Calculated properties

Compound, System, Theory, Remark, Result
Si(001)–SiO₂ interface, Si atom (bonded to 1 F at 1.58 Å and 3 O at 1.60 to 1.62 Å; bonded to the added F; 3.2 Å into the amorphous SiO2 from the interface) at a Si dangling bond (backed by three O) with added F (charge 0; 2.9 Å into the amorphous SiO2 from the interface) in a stack, HSE06 ΔSCF, atoms' shifts narrowly missed their lab check; one small model of the interface; the frozen core made Si's shifts 12% too large in test molecules; includes this model's interface dipole, core-level Si 2p binding-energy shift (relative to the mean line inside the Si without the defect) 4.38 eV
Si(001) channel with La-doped HfO₂/SiO₂ as gate dielectric, Si atom (bonded to 4 O at 1.59 to 1.66 Å; 2.4 Å into the amorphous SiO2 from the Si/SiO2 interface at the channel's upper face) in a stack, HSE06 ΔSCF, atoms' shifts narrowly missed their lab check; one small model of the interface; the frozen core made Si's shifts 12% too large in test molecules; includes this model's interface dipole, core-level Si 2p binding-energy shift (relative to the mean line inside the Si) 4.11 eV
nitrided SiO2 on 4H-SiC(11-20), "Si atom (bonded to 1 O at 1.63 Å, 2 C at 1.78 to 1.91 Å and 1 N at 1.79 Å; 1.8 Å from the defect's centre; 0.8 Å into the 4H-SiC from the interface) at a C dangling bond (backed by three Si) (charge -1; 0.7 Å into the 4H-SiC from the interface) in a stack", HSE06 ΔSCF, atoms' shifts narrowly missed their lab check; one small model of the interface; the frozen core made Si's shifts 12% too large in test molecules, core-level Si 2p binding-energy shift (relative to the mean line inside the 4H-SiC without the defect) -0.21 eV
diamond cubic silicon, "Te_Si–Nᵢ center, charge +1, atom: Si with 3 Si at 2.34 to 2.36 Å and 1 Te at 2.60 Å, 2.6 Å from the defect", r2SCAN ΔSCF, such values missed their lab check; one k-point can split like atoms by about 0.3 eV; the frozen core may make Si's shifts 10 to 20% too large, core-level Si 2p binding-energy shift (relative to the perfect crystal) 0.88 eV; initial-state part of the Si 2p shift (relative to the perfect crystal) 0.93 eV; final-state (screening) part of the Si 2p shift (relative to the perfect crystal) -0.05 eV
SiO₂/Si₀.₇₅Ge₀.₂₅(110) stack with the Si₀.₇₅Ge₀.₂₅ coherently strained to silicon, Si atom (bonded to 1 O at 1.88 Å and 3 Si at 2.33 to 2.37 Å; 2.5 Å from the defect's centre; 0.7 Å into the Si0.75Ge0.25 from the interface) at interstitial H (charge +1; 1.3 Å into the amorphous SiO2 from the interface) in a stack, HSE06 ΔSCF, atoms' shifts narrowly missed their lab check; one small model of the interface; the frozen core made Si's shifts 12% too large in test molecules, core-level Si 2p binding-energy shift (relative to the same atom without the defect) 0.82 eV
(001)-oriented monoclinic HfO₂ on amorphous SiO₂, Si atom (bonded to 4 O at 1.61 to 1.64 Å; 0.6 Å into the amorphous SiO2 from the interface) in a stack, r2SCAN ΔSCF on HSE06 geometries, atoms' shifts narrowly missed their lab check; one small model of the interface; the frozen core made Si's shifts 12% too large in test molecules, core-level Si 2p binding-energy shift (relative to the mean line inside the amorphous SiO2) -0.60 eV